Simulation summary

Q: What does revTPSS give for HgPb3S4 (space group #123)?
A: The near-Fermi-level density of states (DOS, window half-width ≈ 0.2 eV) is 0.076 states/eV per atom.

Q: What does LDA give for AgNi3Sn3 (space group #8)?
A: The near-Fermi-level density of states (DOS, window half-width ≈ 0.2 eV) is 0.507 states/eV per atom.

Task: estimate the AM05 result for Mo3Co2NiSi3 (space group P3m1) (+2% uniaxial strain along [1-100], other dimensions held).
Answer: near-Fermi-level density of states (DOS, window half-width ≈ 0.2 eV) 0.623 states/eV per atom

Task: estimate the WC result for ordered PbMg0.5Zn0.5Se2 (space group #47).
Answer: near-Fermi-level density of states (DOS, window half-width ≈ 0.2 eV) 0.170 states/eV per atom

Q: What does TPSS give for ScTaP2 (space group P4/mmm)?
A: The near-Fermi-level density of states (DOS, window half-width ≈ 0.2 eV) is 0.484 states/eV per atom and the average band velocity magnitude at EF is 6.880 10⁵ m/s.

Task: estimate the LAK result for Lu2Ni4InSi3 (space group P-4m2).
Answer: near-Fermi-level density of states (DOS, window half-width ≈ 0.2 eV) 0.515 states/eV per atom

Task: estimate the GGA-PBEsol result for Cu7Ni3 (space group #12).
Answer: near-Fermi-level density of states (DOS, window half-width ≈ 0.2 eV) 0.592 states/eV per atom

Task: estimate the GGA-PBEsol result for Cu3Mo3Rh2 (space group #155).
Answer: near-Fermi-level density of states (DOS, window half-width ≈ 0.2 eV) 0.765 states/eV per atom

Task: estimate the GGA-PBEsol result for Au2CuGa2La (space group #164).
Answer: near-Fermi-level density of states (DOS, window half-width ≈ 0.2 eV) 0.549 states/eV per atom

Task: estimate the HSE03 result for Al4Ba2Ga3Ge (space group #115) (under biaxial strain of +1.5% in the (001) plane).
Answer: near-Fermi-level density of states (DOS, window half-width ≈ 0.2 eV) 0.202 states/eV per atom, energy difference ΔE with respect to the unstrained lattice 3.321 meV per atom and direction-averaged in-plane stress σip (positive for tension) 1.516 GPa

Task: estimate the LAK result for As2SSc3 (space group #164).
Answer: near-Fermi-level density of states (DOS, window half-width ≈ 0.2 eV) 0.306 states/eV per atom

Task: estimate the mBEEF result for Fe2Ni3Pd3 (space group #47) (under biaxial strain of -3% in the (001) plane, other dimensions fixed).
Answer: near-Fermi-level density of states (DOS, window half-width ≈ 0.2 eV) 0.577 states/eV per atom, spin polarization near EF -55.58 % and largest single-site spin moment (m_max) 3.280 μB